Calculated properties

α-cristobalite SiO2(101) with 4.9 single Si-OH groups per nm², reaction O-SiH3* + H2O2 → O-SiH2(OOH)* + H2 (co-reactant's ligand exchange; following O-H* + SiH3(NiPr2) → O-SiH3* + HNiPr2; the grafted Si is bonded to one O of the surface), surface cell area 1.63 nm²
functional: ωB97M-V//r²SCAN+rVV10 with a CCSD(T) cluster correction
remark: not checked against measurements
adsorption energy before reaction (negative if bound): -0.65 eV
reaction energy (from the separated reactants to the separated products): -0.97 eV
reaction energy (from the separated reactants to the adsorbed products, before desorption): -1.06 eV
desorption energy of the gaseous product: 0.10 eV

a 5-atom Cu cluster on bare β-Si3N4(0001), lowest form found, unreacted with the surface
functional: r²SCAN+rVV10
remark: this method missed its lab check; the surface is metastable, as it has a lower form
binding energy per atom against isolated adatoms (positive if bound): 0.20 eV
energy to detach one atom as an isolated adatom: 0.28 eV
energy per atom relative to the bulk metal: 0.26 eV
binding energy per atom against free atoms (positive if bound): 3.87 eV
energy to split into adsorbed clusters of 3 and 2 atoms: 0.64 eV

bare Mo(110), TaCl5 adsorbed on a full inhibitor layer of (dimethylamino)trimethylsilane (bound by SiMe3(NMe2) → SiC5H14N* + ½ H2; 2.0 per nm²), less one molecule per cell,, 1.54 nm² cell
functional: r²SCAN+rVV10
shortest distance from the molecule's Cl to the surface's Mo: 2.48 Å
shortest distance from the molecule's Ta to the surface's Mo: 2.72 Å
height of the precursor's Ta above the undisturbed layer's top heavy atom: -2.5 Å
net Bader charge of the adsorbed molecule: -1.60 e

bare m-HfO2(-111) surface, Ga atom (bonded to 3 C, and to O of the surface) of intact adsorbed GaMe3, adsorbed at a surface density of 0.76 × 10¹⁴ per cm²
functional: r²SCAN+rVV10
shortest bond length Ga-C: 1.96 Å
longest bond length Ga-C: 2.08 Å
bond length Ga-O (to the surface): 1.94 Å
height above the adsorbate-free surface's top heavy atom: 1.8 Å

a-InGaZnO4 (cooling rate 270 K/ps), Zn atom (bonded to 4 O; 3.94 Å from the defect) at an O vacancy (charge 0; the missing O was bonded to 1 In, 2 Ga and 1 Zn; nearest metals In at 1.2 Å, Ga at 1.7 Å, Ga at 2.3 Å, Zn at 2.6 Å and In at 3.6 Å)
functional: HSE06 on r²SCAN geometries
remark: such values missed their lab check; a learned potential made the glass
quadrupole coupling C_Q of ⁶⁷Zn: -22.1 MHz

α-Al2O3, cobalt on the aluminum site (Co_{Al}), defect charge -1, spin moment 3 μB, concentration 1·10²⁰ cm⁻³, neglecting scattering by free electrons and holes
functional: r²SCAN + T-matrix and Boltzmann transport
remark: this method missed its lab check on dopants that give free carriers; the defect's scattering is probably a little low; leaves out scattering by the defect's spin or reorientation
lattice thermal conductivity at 300 K (perpendicular to c): 32.5 W/(m K)
lattice thermal conductivity at 300 K (along c): 33.2 W/(m K)

clean (010) face of orthorhombic NiSi (Pnma, shortest axis b), C atom (bonded to H and 2 C) of intact adsorbed benzene, adsorbed at a surface density of 0.89 × 10¹⁴ per cm²
functional: PBEsol ΔSCF on r²SCAN+rVV10 geometries
remark: not checked against measurements; the thin slab distorts; the surface is metastable, as it has a lower form
core-level C 1s binding-energy shift (relative to C bonded to H and 2 C in gaseous C6H6, after adding the adsorbate-free surface's work function): -1.51 eV

InP, gallium on the phosphorus site (Ga_{P}), spin state with total moment 1 μB for defect charge -1 and 0 μB for defect charge -2
functional: r²SCAN + one-dimensional multiphonon theory with HSE06 coupling
remark: from an extrapolated curve; other routes probably dominate; such values missed their lab check badly, and real capture can be far faster
direct multiphonon capture cross-section at 300 K (hole capture at charge -2): 7.4e-21 cm²

gaseous V2F6O2 in the saturated vapor over solid VOF3, sheet structure in P21/c, primitive cell of 4 formula units
functional: r²SCAN+rVV10//rev-vdW-DF2
remark: the same calculation in rev-vdW-DF2 missed its lab check on differences between like compounds; melting and decomposition are ignored; the volume may be wrong, to judge by measurements
mole fraction (at the temperature where the vapor pressure is 1 Torr): 7.1e-07

clean Co(0001), surface Co atom (bonded to 9 Co, and to Si and Cl of the adsorbate; 0.2 Å above the adsorbate-free surface's top heavy atom) beside reacted SiCl4 (split into Cl2Si (on Co) and 2 × Cl (on Co)), adsorbed at a surface density of 1.19 × 10¹⁴ per cm²
functional: PBEsol ΔSCF on r²SCAN+rVV10 geometries
remark: its lab check passed, but had no case like this; other products may be lower; about the mean of a spin-split line
core-level Co 2p3/2 binding-energy shift (relative to the substrate's own line): -0.19 eV

gaseous MoCp(CO)2(NO), name: dicarbonyl(cyclopentadienyl)(nitrosyl)molybdenum
functional: B2GP-PLYP-D3(BJ)//ωB97X-D3(BJ)
remark: not checked against measurements
vertical electron affinity: -0.23 eV

bare Cu(111), intact adsorbed SbMe3, coverage 1.14 per nm²
functional: r²SCAN on r²SCAN+rVV10 geometries
work function with the adsorbate: 3.67 eV

wurtzite AlN with Hf on 6.25% of the cation sites and compensating vacancies on 2.08% of the cation sites, (0001) film at +2% biaxial strain, one quasi-random Al44Hf3N48 cell
functional: r²SCAN
remark: the same calculation in r2SCAN+rVV10 missed its lab check
electromechanical coupling kt²: 15.5 %

dissociative attachment process e + IrO2Br → Br⁻ + IrO2 in the gas phase
functional: PBE0-D3(BJ)//ωB97X-D3(BJ)
remark: not checked against measurements
thermochemical threshold energy at 0 K: -0.21 eV

Nb in Im-3m, #229, migration of a substitutional Co impurity atom into a neighboring V_Nb, jump distance 2.86 Å, fractional displacement (0.5, 0.5, 0.5)
functional: PBEsol
remark: not checked against measurements
energy barrier: 1.19 eV

Si in Fd-3m, #227, periodically ordered alloy containing 1 Ti_Si per 16 Si lattice sites, electrically neutral F-43m cell of Si15Ti, shear loading along [11-2] on (111), fully relaxed apart from the imposed shear
functional: RPBE
remark: not checked against measurements; the functionals may not fail in the same way; earlier instabilities weren't tested
ideal shear strength (first peak of the true stress): 5.20 GPa
engineering shear strain at the peak stress: 19.2 %
change in the ideal shear strength from the pure host's: -33.3 %

subsurface interstitial O under the Al/Rh-terminated RhAl(110) surface, the most weakly bound atom of an adsorbed layer of 10.6 O atoms/nm² (8 per cell), with the others left on the surface, most stable site 2.15 to 4.3 Å deep
functional: r²SCAN+rVV10 on rescaled rev-vdW-DF2 geometries
remark: the same calculation in rev-vdW-DF2 missed its lab check on pure metals; the layer reconstructs the surface, and other reconstructions may be lower; a whole plane shifted sideways, so it may depend on the slab's size
energy relative to O on the surface: 4.21 eV

gaseous InBr3(C2H4), name: tribromo(ethylene)indium
functional: B2GP-PLYP-D3(BJ)//ωB97X-D3(BJ)
remark: not checked against measurements
vertical ionization energy: 10.37 eV
adiabatic ionization energy: 9.52 eV
vertical electron affinity: 0.73 eV
adiabatic electron affinity: 1.99 eV
anion vertical detachment energy: 3.18 eV

rutile (TiO2), aluminum on the titanium site (Al_{Ti}), charge 0, spin 1/2, about C1 symmetry, nucleus: O with 2 Ti at 1.92 to 1.94 Å and 1 Al at 1.94 Å, 2.7 Å from the atom with the most spin
functional: HSE06
isotropic ¹⁷O hyperfine coupling a: -5.74 MHz
axial ¹⁷O hyperfine coupling b (A∥ = a + 2b): -4.14 MHz
net spin on the atom (in its Voronoi cell): 0.022 electrons
net s spin on the atom (in its PAW sphere): 0.001 electrons
net p spin on the atom (in its PAW sphere): 0.020 electrons

aqueous reaction of water with the SiGe model cluster SiH2(OH)-Ge(SiH3)3 that breaks the Si–Ge bond, pure water, 3 explicit water molecules added, via the associative pathway
functional: r²SCAN-D4/SMD//B3LYP-D4
remark: this method missed its lab check; the vibrations don't confirm a saddle
Gibbs energy of the first transition state relative to the separated reactants (Si-O forms, 25 °C): 48.0 kJ/mol

IrF on F-precovered Ir(211) (5.5 F/nm²), 1.09 nm² surface supercell
functional: r²SCAN+rVV10//rev-vdW-DF2
remark: the same calculation in rev-vdW-DF2 missed its lab check on clean surfaces
formation energy (against Ir(s), HF(g) and H2(g)): 0.46 eV
change in adsorption energy from the clean surface (positive if weaker): 0.81 eV

Al3Sc in Pm-3m, free-standing 0.78 nm diameter [111] nanowire, 20 atoms per repeat, as Al15Sc5
functional: r²SCAN
remark: magnetic here, unlike the bulk, perhaps spuriously
mean change in bond length on relaxing from the ideal cut: -1.4 %
largest distance between nuclei across the wire: 7.1 Å

CoAl in Pm-3m, F trapped at a vacancy of Co
functional: PBEsol on rescaled r²SCAN geometries
remark: not checked against measurements; run without spin, though r2SCAN would give the crystal moments
log10 of the vacancies per host atom needed to trap half of the F (100 °C): -37.5
log10 of the vacancies per host atom needed to trap half of the F (400 °C): -21.2
log10 of the vacancies per host atom needed to trap half of the F (800 °C): -13.7

bare, unpassivated (001) surface of the C54 polymorph of TiSi2, C atom (bonded to 3 H and In; one of 2 alike) of intact adsorbed InMe3, adsorbed at a surface density of 0.64 × 10¹⁴ per cm²
functional: PBEsol ΔSCF on r²SCAN+rVV10 geometries
remark: its lab check passed, but had no case like this; the thin slab distorts; the surface is metastable, as it has a lower form; at best metastable, as a reacted form is lower
core-level C 1s binding energy (from the Fermi level, calibrated to one measured line): 283.54 eV

amorphous In-Ga-Zn oxide (In:Ga:Zn = 2:1:1), O atom (bonded to 3 In and 1 Ga; 2.68 Å from the defect) at an O vacancy holding one H (charge +1; as H on metal; the missing O was bonded to 1 In and 2 Ga; nearest metals Ga at 1.8 Å, In at 2.0 Å, Ga at 2.7 Å, Zn at 3.2 Å and In at 3.3 Å)
functional: r²SCAN
remark: such values missed their lab check; a learned potential made the glass; the sign means little, as η is near 1
quadrupole coupling C_Q of ¹⁷O: -3.26 MHz
field-gradient asymmetry η: 0.96

4H-SiC in P6_3mc, #186, interstitial nitrogen atom (N_{i}), 4H polytype, charge +2, spin 1/2, about Cs symmetry, nucleus: Si with 3 C at 1.83 to 1.86 Å and 1 N at 1.84 Å, 1.84 Å from the atom with the most spin, mean of 2 alike
functional: HSE06
remark: the isotropic part lacks core polarization
principal ²⁹Si hyperfine value (smallest in size): 10.3 MHz
principal ²⁹Si hyperfine value (middle in size): 11.1 MHz
principal ²⁹Si hyperfine value (largest in size): 11.3 MHz

layered hexagonal Al0.75Sc0.25N co-doped with 8.33 cat% Zn and 8.33 cat% Si, held flat, σ = 0, single SQS configuration, Al28Sc12Si4Zn4N48
functional: r²SCAN+rVV10
volume per cation site: 21.27 Å³
c/a ratio: 1.262

bare RuAl(110), surface Al atom (bonded to 6 Ru and 3 Al, and to O of the adsorbate; level with the adsorbate-free surface's top heavy atom) beside reacted HCOOH (split into CHO2 (on Al and Ru) and H (on Ru)), coverage 1.00 per nm²
functional: r²SCAN ΔSCF on r²SCAN+rVV10 geometries
remark: its lab check passed, but had no case like this; its calibration, in a metal, may not carry over; other products may be lower
core-level Al 2p3/2 binding energy (from the Fermi level, calibrated to one measured line): 72.34 eV

Pca2₁ Hf0.5Zr0.5O2 with 3.12% Mg on cation sites, compensated by vacancies on 1.56% of O sites, (111) film, 0% biaxial strain, Zr16Hf15MgO63 SQS cell, single domain, axis 1 = long axis, axis 3 ∥ P (fluorite reference)
functional: r²SCAN+rVV10
remark: not checked against measurements
elastic constant C11: 371 GPa
elastic constant C22: 391 GPa
elastic constant C33: 389 GPa
elastic constant C23: 128 GPa
elastic constant C13: 112 GPa
elastic constant C12: 143 GPa

interstitial H near a-SiO2 on a-InGaZnO4, model 2, distance to interface 1 = 0.2 Å, in a-InGaZnO4, CN(O) = 1 at q = +1, CN(In) = 1 and CN(Zn) = 1 at q = -1
functional: HISS
remark: one site in one model; one charge is only metastable; the glass itself may hold the carrier; includes a wider rearrangement of the stack; the same calculation in HSE06 missed its lab check
transition level above valence band of amorphous InGaZnO4 (+1/-1): 3.87 eV

hydroxylated rutile SnO2(110) with 4.7 terminal and 4.7 bridging OH groups per nm², reaction O-H* + GaEt3 → O-GaEt2* + C2H6 (first ligand exchange), surface cell area 1.29 nm²
functional: RPBE//r²SCAN+rVV10
remark: not checked against measurements; sensitive to the slab's thickness
adsorption energy before reaction (negative if bound): 0.40 eV

CH(SiH2)CHCHCHCH ring adsorbed on the Si-terminated (011) face of RhSi in the MnP structure (cell setting b < a < c)
functional: r²SCAN+rVV10//rev-vdW-DF2
remark: the same calculation in rev-vdW-DF2 missed its lab check
formation energy (against SiH4(g), CH4(g) and H2(g)): 3.93 eV